At the MACE-MPA-0+D3(BJ) (machine-learned potential) level, CaSn3Se2S2 (P4/mmm) (remark: doubtful: the cell and its end members may not have kept one structure) shows a CaSn3Se4–CaSn3S4 mixing energy (Pm-3m endmembers as reference) of 11.36 meV atom⁻¹.